First-principles data

Formula & System & Functional & Remark & Result \\
\hline
gaseous AgCl(PMe3)⁻ & doublet, anion of: chloro(trimethylphosphine)silver & ωB97X-D3(BJ) & the ion is at best metastable & distance between Ag and Cl 2.618 angstrom; distance between Ag and P 2.523 angstrom; chlorine–silver–phosphorus angle 84 degrees \\
gaseous AgCl(NCMe) & NCMe: acetonitrile & PBE0-D3(BJ) & - & interatomic distance between the central silver atom and the chlorine atom of the ligand 2.270 angstrom; interatomic distance between the central silver atom and the nitrogen atom of the ligand 2.071 angstrom; IAO net atomic charge on the central silver atom 0.56 e; net atomic charge of the central silver atom by Bader partitioning 0.54 e \\
gaseous AgCl(C2H4)⁺ & doublet, cation of: chloro(ethylene)silver & ωB97X-D3(BJ) & - & distance between Ag and Cl 2.403 angstrom; distance from the silver centre to a ligand carbon atom 2.341 angstrom; C2H4-Ag-Cl angle 180 degrees \\
gaseous AgCl(N2)⁻ & doublet, in loosely held pieces, anion of: chloro(dinitrogen)silver & ωB97X-D3(BJ) & - & distance between Ag and Cl 2.466 angstrom; smallest Ag–N separation 4.071 angstrom \\
gaseous AgCl⁺ & doublet, cation of: silver monochloride & ωB97X-D3(BJ) & - & distance between Ag and Cl 2.479 angstrom \\
gaseous AgCl(PEt3) & - & PBE0-D3(BJ) & - & interatomic distance between the central silver atom and the chlorine atom of the ligand 2.291 angstrom; interatomic distance between the central silver atom and the phosphorus atom of the ligand 2.324 angstrom; IAO net atomic charge on the central silver atom 0.43 e; net atomic charge of the central silver atom by Bader partitioning 0.30 e \\